{"compound": "Si(110) with an overlayer of SiO₂", "system": "Si atom (bonded to 3 Si at 2.35 to 2.41 Å; 2.1 Å from the defect's centre; 8.7 Å into the Si from the interface) at a Si vacancy (charge -1; spin moment 1 μB; 8.6 Å into the Si from the interface) in a stack", "method": "PBEsol ΔSCF on HSE06 geometries", "remark": "atoms' shifts narrowly missed their lab check; one small model of the interface; the frozen core made Si's shifts 12% too large in test molecules", "initial-state Si 2p binding energy shift relative to the same atom in the defect-free structure [eV]": -0.42, "ΔE_B^final(Si 2p), screening term only, vs. the same atom without the defect [eV]": -0.41}
{"compound": "amorphous In-Ga mixed oxide with a molar In-to-Ga ratio of 1:1", "system": "O atom (bonded to 1 In and 2 Ga; 3.45 Å from the defect) at interstitial H (charge +1; as a hydroxyl; nearest metals In at 2.5 Å, Ga at 2.7 Å, In at 2.7 Å, In at 2.8 Å and Ga at 2.9 Å)", "method": "LAK on r2SCAN geometries", "remark": "such values missed their lab check; a learned potential made the glass", "C_Q (e²qQ/h) of ¹⁷O [MHz]": 4.22}
{"compound": "W (tungsten)", "space_group": "Pm-3n, No. 223", "system": "vacancy-mediated Be diffusion, on W's site, paired with a vacancy of W", "method": "DFT-r2SCAN", "remark": "this method missed its lab check on differences between solutes", "Q with thermal equilibrium vacancies [eV]": 6.34, "activation energy of diffusion at a fixed vacancy concentration [eV]": 2.58}
{"compound": "bare amorphous InGaZnO4", "system": "band of the rock of CH3 bonded to Ga (2 modes per cell) at the reacting site after the step AlMe2* → AlMe* + Me* (earlier: AlMe3 monomer dissociates at its bond to Me), 1.2 nm² cell", "method": "DFT-PBEsol", "remark": "such values missed their lab check in r2SCAN+rVV10; one small patch, and a learned potential made the glass; the product may have lower forms", "intensity-weighted band center in the harmonic approximation [1/cm]": 744}
{"compound": "wet-etch step in which aqueous F⁻ breaks the Ti-O bond of the TiO₂ cluster model Ti(OH)₃-OTi(OH)₃", "system": "4 further explicit waters, etchant at 1 mol/L, a path on which the metal first binds the new group", "method": "ωB97M-V/SMD//B3LYP-D4", "remark": "this method missed its lab check; the change with temperature is unreliable; the metal has fewer neighbors than in many solids, so may react far more easily than its film; the metal may hold too few waters; ωB97M-V's barriers on metals are below measured ones; forms with a further bridge, which can be much lower, were left out", "maximum Gibbs energy rise from the reactants or any minimum to a later transition state at 80 °C [kJ mol⁻¹]": 37.5, "log10 of the Eyring rate constant per bond (s⁻¹) at 80 °C and 1 M etchant": 7.3}
{"compound": "clean GaP(110)", "system": "reaction Bi (adatom) + P (top layer) → Bi (top layer) + P (adatom) (incorporation of an adatom), 1.25 nm² cell", "method": "rev-vdW-DF2//r2SCAN+rVV10", "remark": "not checked against measurements", "incorporation energy, with negative values meaning that incorporation is favored [eV]": 0.75}
{"compound": "gas-phase dissociative ionization e⁻ + ScCl2(OiPr) → ScCl(OiPr)⁺ + Cl + 2 e⁻", "method": "CCSD(T)//ωB97X-D3(BJ)", "remark": "not checked against measurements", "thermochemical reaction threshold ΔE(0 K) [eV]": 11.56}
{"compound": "WN (tungsten mononitride)", "space_group": "Pm-3m, No. 221", "system": "Cl hopping between interstitial positions, at rest Cl takes a site of N and pushes that atom out, under 1 bar each of HCl and H2, as if the solution stayed dilute and no compound formed", "method": "r2SCAN + harmonic transition-state theory", "remark": "not checked against measurements; the lowest interstitial has a host atom off its site, which may take a high barrier to reach; in the undisturbed crystal it would dissolve less, bind to vacancies much more strongly and perhaps move faster; one saddle of the network is mostly a move of host atoms, with an assumed prefactor; a lower path may have been missed", "log₁₀ of the permeability Φ (atoms m⁻¹ s⁻¹) at 100 °C": -114.7, "log₁₀ of the permeability Φ (atoms m⁻¹ s⁻¹) at 400 °C": -56.3, "log₁₀ of the permeability Φ (atoms m⁻¹ s⁻¹) at 800 °C": -29.1}
{"compound": "amorphous In-Zn oxide (In:Zn = 1:2)", "system": "O atom (bonded to 4 Zn; 2.92 Å from the defect) at interstitial H (charge -1; as H on metal; nearest metals Zn at 1.6 Å, In at 2.2 Å, Zn at 2.4 Å, In at 3.1 Å and Zn at 3.1 Å)", "method": "HSE06 on r2SCAN geometries", "remark": "such values missed their lab check; a learned potential made the glass; usually not the lowest form at this charge", "C_Q (e²qQ/h) of ¹⁷O [MHz]": -1.59}
{"compound": "the reaction Ni(CH2CHCH2)* → Ni(CH2CHCH)* + H* on Al-terminated Ni2Al3(10-11)", "method": "harmonic transition-state theory on RPBE//rev-vdW-DF2", "log10 of the forward rate constant in s⁻¹ at 200 °C": 1.7, "log10 of the forward rate constant in s⁻¹ at 300 °C": 3.6, "log10 of the forward rate constant in s⁻¹ at 400 °C": 4.9, "log10 of the backward rate constant in site⁻¹ s⁻¹ at 300 °C and unit coverages": 4.2}
{"compound": "gaseous Se(SiMe3)2", "system": "name: bis(trimethylsilyl)selenium", "method": "binary-encounter-Bethe (BEB) theory on G0W0 levels//ωB97X-D3(BJ)", "remark": "not checked against measurements", "total electron-impact ionization cross section at 10 eV [Å²]": 0.509, "total electron-impact ionization cross section at 12 eV [Å²]": 2.02, "total electron-impact ionization cross section at 15 eV [Å²]": 5.58, "total electron-impact ionization cross section at 20 eV [Å²]": 13.3, "total electron-impact ionization cross section at 30 eV [Å²]": 23.5, "total electron-impact ionization cross section at 50 eV [Å²]": 30.6}
{"compound": "freestanding (111)-oriented HfO₂ thin film 10 cation layers thick, cut from the ferroelectric orthorhombic Pca2_1 phase", "system": "polar axis c, with 1 × (F⁻ added on the positive face and O replaced by F on the negative face) per 45 Å² cell", "method": "r2SCAN+rVV10", "remark": "not checked against measurements", "layer-averaged bond length for cation layer 7 (layer 1 at the positive polar face) [Å]": 2.131, "layer-averaged bond length for cation layer 8 (layer 1 at the positive polar face) [Å]": 2.130, "layer-averaged bond length for cation layer 9 (layer 1 at the positive polar face) [Å]": 2.130, "layer-averaged bond length for cation layer 10 (layer 1 at the positive polar face) [Å]": 2.105}
{"compound": "amorphous HfAl₂O₅ network", "system": "reaction Hf-O + HCl → Hf-Cl + H-O of one molecule with one Hf-O bond, at one 2.3 Å bond picked for a low transition state, with the attacked Hf bonded to 7 O, and the leaving O to 2 Al and 1 Hf at angles of 99° and 128° to the bond", "method": "r2SCAN+rVV10", "remark": "a learned potential made the glass; other bonds change too; the molecule falls apart with no barrier; the attacked bond doesn't fully break; includes a lasting rearrangement of the glass", "ZPE-corrected minus uncorrected reaction energy (both measured from the free gas and the empty glass) [eV]": 0.16}
{"compound": "TaN (tantalum nitride)", "space_group": "P-62m, No. 189", "system": "Pᵢ, most stable site, P takes a site of N and pushes that atom out, P next to 5 N and 5 Ta, host N displaced off the lattice sites", "method": "DFT-r2SCAN", "remark": "rough, from a coarse k-mesh", "trace of the relaxation volume tensor [Å^3]": 17.1}
{"compound": "Ru (ruthenium)", "space_group": "P6₃/mmc, No. 194", "system": "cleavage fracture on a (0001) plane decorated with Cu_Ru substitutional defects, 7.9 Cu per nm² or 1 per 2 primitive cells of the plane, neutral cell, cut between atomic planes 2.13 Å apart", "method": "r2SCAN+rVV10 on r2SCAN geometries", "remark": "the same calculation in r2SCAN missed its lab check; r2SCAN probably overstates the clean faces' magnetism", "change in relaxed work of separation per Cu atom (bulk-to-surface segregation energy, negative if embrittling) [eV]": -0.80, "relative change in relaxed work of separation with respect to the pure crystal [%]": -15.5}
{"compound": "gas-phase protolysis TaH2Cp2F + HF → TaHCp2F2 + H2", "method": "transition-state theory with Eckart tunneling on PBE0-D3(BJ)//ωB97X-D3(BJ)", "remark": "the same calculation in ωB97M-V missed its lab check on rates", "common logarithm of the high-pressure limiting rate coefficient in cm³ molecule⁻¹ s⁻¹ at 100 °C": -20.5, "common logarithm of the high-pressure limiting rate coefficient in cm³ molecule⁻¹ s⁻¹ at 200 °C": -18.9, "common logarithm of the high-pressure limiting rate coefficient in cm³ molecule⁻¹ s⁻¹ at 300 °C": -17.9, "common logarithm of the high-pressure limiting rate coefficient in cm³ molecule⁻¹ s⁻¹ at 400 °C": -17.1}
{"compound": "amorphous In-Ga mixed oxide with a molar In-to-Ga ratio of 1:5", "system": "H atom (neighbours Ga at 1.53 Å (which has 3 O); nearest O at 2.37 and 2.40 Å) at interstitial H (charge -1; as H on metal; nearest metals Ga at 1.5 Å, Ga at 2.7 Å, Ga at 2.8 Å, Ga at 2.9 Å and Ga at 3.1 Å)", "method": "LAK on r2SCAN geometries", "remark": "such values missed their lab check, which had only other elements; a learned potential made the glass; usually not the lowest form at this charge", "C_Q(²H) [MHz]": 0.084, "asymmetry parameter η of the electric field gradient tensor": 0.05}
{"compound": "cubic diamond (carbon)", "system": "nearest-neighbor Al(C)–Be(C) pair, charge 0, spin 1/2, about Cs symmetry, nucleus: Al with 6 C at 1.87 to 2.22 Å and 1 Be at 1.94 Å, part of the defect, 1.97 Å from the atom with the most spin", "method": "DFT-HSE06", "remark": "the isotropic part lacks core polarization", "²⁷Al isotropic hyperfine coupling constant [MHz]": -68.4, "axial part b of the aluminum-27 hyperfine interaction (A∥ = A_iso + 2b) [MHz]": 13.2}
{"compound": "4H-silicon carbide", "system": "Moᵢ, 4H polytype, charge +2, spin 1, about Cs symmetry, nucleus: C with 4 Si at 1.85 to 2.04 Å and 1 Mo at 2.17 Å, 2.17 Å from the atom with the most spin, mean of 2 alike", "method": "DFT-HSE06", "remark": "the ground state is unsure", "smallest-magnitude principal value of the ¹³C hyperfine tensor [MHz]": -3.52, "intermediate-magnitude principal value of the ¹³C hyperfine tensor [MHz]": -4.37, "largest-magnitude principal value of the ¹³C hyperfine tensor [MHz]": 9.59, "core contribution to A_iso(¹³C) [MHz]": -5.34}
{"compound": "c-CH(CH₂CH₃)CH₂CH₂CH₂CH₂/Ir(100)", "method": "rev-vdW-DF2", "remark": "this method missed its lab check on binding energies", "G_ads (harmonic), 10 Pa, 200 °C [eV]": 0.26, "G_ads (harmonic), 10 Pa, 300 °C [eV]": 0.53, "G_ads (harmonic), 10 Pa, 400 °C [eV]": 0.79}
{"compound": "β-ZrF₄(100) decorated with a single ZrF₄ unit", "system": "reaction Zr* + 4 F* + 2 NMe3(g) → ZrF4(NMe3)2(g) at the added Zr atom (originally bonded to 6 F), 1.54 nm² cell", "method": "RPBE//r2SCAN+rVV10", "remark": "not checked against measurements", "net reaction energy per atom removed [eV]": -1.01}
{"compound": "Co(C₉H₆NO)(H₂O)₄⁺ (aq)", "system": "octahedral, quartet, ligand bound by 1 phenolic O and 1 ring N; ligand, in any protonation state: 8-hydroxyquinolinate", "method": "B3LYP-D4/C-PCM with no outer waters", "Co–O_phenolic distance [Å]": 2.029, "Co–N(ring) distance [Å]": 2.105, "shortest Co–OH2 bond length [Å]": 2.155, "length of the longest cobalt–water bond [Å]": 2.167}
{"compound": "ferromagnetic Ni(111) with subsurface interstitial N", "system": "2.1 N atoms/nm², most stable site 2.15 to 4.3 Å deep", "method": "r2SCAN+rVV10 on rescaled rev-vdW-DF2 geometries", "remark": "the same calculation in rev-vdW-DF2 missed its lab check on pure metals", "E_abs = E(host + N) − E(host) − [E(NH₃, gas) − 3/2 E(H₂, gas)] [eV]": 1.88, "energy with respect to surface-adsorbed N [eV]": 1.08}
{"compound": "F diffusion into the Sc-terminated ScSi(010) surface", "system": "axes c < a < b, the most weakly bound atom of an adsorbed layer of 5.2 F atoms/nm² (3 per cell), with the others left on the surface, from its most stable site on the surface to that up to 2.15 Å deep", "method": "BEEF-vdW + harmonic transition-state theory on rescaled rev-vdW-DF2 geometries and vibrations", "remark": "not checked against measurements; a lower route may have been missed; the saddle leads to a state with another adatom moved", "rate constant at 200 °C expressed as log₁₀(k/s⁻¹)": -21.2, "rate constant at 300 °C expressed as log₁₀(k/s⁻¹)": -15.5, "rate constant at 400 °C expressed as log₁₀(k/s⁻¹)": -11.4}